Crystal & Functional & Remark & E$_{seg}$ relative to the most stable bulk Rh site (negative = bound) [eV] \\
\hline
Pd diffusion along the Σ5 (310)[001] symmetric tilt grain boundary in fcc Rh & RPBE & the same calculation in r2SCAN missed its lab check & -0.36 \\